Calculated properties

r2SCAN+rVV10 predicts that Ba3YSb3 [C2/c] has a field gradient Vzz (Y) of 3.40 ×10²¹ V/m² and a field gradient's asymmetry (Y) of 0.07.
r2SCAN gives TmNi2P2 [I4/mmm] (remark: 4f levels left out) a theoretical band gap of 0.00 eV.
r2SCAN gives SmFeB4 [Pbam] a mean Bader basin volume (Sm) of 14.8 Å³, a mean Bader basin volume (Fe) of 10.1 Å³ and a mean Bader basin volume (B) of 8.8 Å³.
r2SCAN predicts that Ba2Rh2Ga3 [C2/m] has an electrons per atom (filled shells, Ga 4p) of 2.3 and a band centre from the Fermi level (filled shells, Ga 4p) of -2.81 eV.